Computed values

SrCu2Al [P63/mmc] | PET-OMat-S (machine-learned potential) | stiffness matrix element C44 10.65 GPa | Poisson's ratio (Voigt–Reuss–Hill average) 0.304 | longitudinal wave speed c$_{L}$ in a polycrystal 4.239 km/s | transverse acoustic velocity v$_{T}$ in polycrystalline form 2.249 km/s | Debye temperature (elastic) 269.2 K
Cu2ZnZrSe4 [I-42m] | MACE-MPA-0 (machine-learned potential) | stiffness matrix element C44 8.41 GPa | Poisson's ratio (Voigt–Reuss–Hill average) 0.419 | longitudinal wave speed c$_{L}$ in a polycrystal 3.634 km/s | transverse acoustic velocity v$_{T}$ in polycrystalline form 1.357 km/s | Debye temperature (elastic) 159.2 K
CoAlGe [P4/nmm] | PET-OMat-S (machine-learned potential) | stiffness matrix element C44 54.85 GPa | Poisson's ratio (Voigt–Reuss–Hill average) 0.281 | longitudinal wave speed c$_{L}$ in a polycrystal 5.741 km/s | transverse acoustic velocity v$_{T}$ in polycrystalline form 3.166 km/s | Debye temperature (elastic) 432.6 K
In$_{4}$PAsBi$_{2}$ [P$\bar{4}$2m] | r2SCAN meta-GGA | stiffness matrix element C44 25.95 GPa | Poisson's ratio (Voigt–Reuss–Hill average) 0.301 | longitudinal wave speed c$_{L}$ in a polycrystal 3.454 km/s | transverse acoustic velocity v$_{T}$ in polycrystalline form 1.844 km/s | Debye temperature (elastic) 192.3 K